Task: estimate the PBE result for orthorhombic TiTaGe2 (Amm2, orthorhombic).
Answer: formation enthalpy -0.3 eV per atom

Q: What does revTPSS give for orthorhombic Na3TaNb2O9 (Amm2, orthorhombic) (remark: doubtful: it includes the strain energy of another functional's geometry)?
A: The formation enthalpy is -2.4 eV per atom.

Q: What does PBEsol give for trigonal Sr2PH (P3m1, trigonal)?
A: The formation enthalpy is -0.8 eV per atom.

Task: estimate the r²SCAN+D3(BJ) result for monoclinic In4Te2SeS (Cm, monoclinic) (remark: doubtful: it includes the strain energy of another functional's geometry).
Answer: formation enthalpy -0.5 eV per atom

Q: What does PBEsol give for orthorhombic Ag3Cd3Sn2 (Pmm2, orthorhombic)?
A: The formation enthalpy is 0.0 eV per atom.

Q: What does SevenNet-l3i5 (machine-learned potential) give for trigonal GaAl5N6 (P31m, trigonal)?
A: The formation enthalpy is -1.3 eV per atom.

Q: What does PBE give for monoclinic In2AlPAs2 (Cm, monoclinic)?
A: The formation enthalpy is -0.3 eV per atom.

Task: estimate the r2SCAN result for hexagonal Sr3AlN3 (P63/m, hexagonal) (remark: doubtful: it includes the strain energy of another functional's geometry).
Answer: formation enthalpy -1.0 eV per atom